[PBEsol] pyrite-type PdSb2: volumetric mass density = 8.616 g/cm^3, mean NN distance = 2.674 Å, lattice parameter along the a axis = 6.461 Å, mean distance between the palladium site and the 6 closest atoms = 2.674 Å; vs experimental value: density = 8.625 g/cm³ (pyrite, 298 K), a = 6.44 Å (C2 (pyrite type))
[PBEsol] zinc-blende ZnS [F-43m], under biaxial strain of -1.2% in the (001) plane: volumetric mass density = 4.266 g/cm^3, mean NN distance = 2.310 Å, minimum first-shell coordination distance d_min of S = 2.310 Å, longest S–neighbour distance in the first coordination sphere = 2.310 Å; vs experimental value: unstrained ZnS (sphalerite, F-43m): density = 4.102 g/cm³ (293 K)